Computed values

compound  case  functional  magnetic moment within the departing fragment's atomic spheres (at 114 fs) [μB]  magnetic moment within the departing fragment's atomic spheres (at 137.74 fs) [μB]  magnetic moment within the departing fragment's atomic spheres (at 168.04 fs) [μB]  magnetic moment within the departing fragment's atomic spheres (at 197.65 fs) [μB]  magnetic moment within the departing fragment's atomic spheres (at 233.07 fs) [μB]  magnetic moment within the departing fragment's atomic spheres (at 271.27 fs) [μB]
(-111) facet of monoclinic HfO<sub>2</sub>, bare before replacement of O by 2 Br at 3.1 nm⁻²  recoil ejection of HfBr2 from the surface, kick along the outward normal to the group HfBr2 as a whole with ligands that it shared with its neighbours, which has 4 Hf-O and 3 Br-Hf bonds to the surface and whose Hf lies 2.50 Å below the highest atom, 1.31 nm² cell at 0 K, one trajectory after a recoil of 30.62 eV, the departing fragment being the kicked atoms with any ligands that hung on them, less any that have broken away  r2SCAN molecular dynamics  0.00  0.00  0.00  0.00  0.00  0.00